First-principles data

rhombohedral ordered AlP0.75As0.25(11-20) surface in R3m, 7.9 Å thick
functional: PBE+D3(BJ)
calculated electronic band gap: 1.32 eV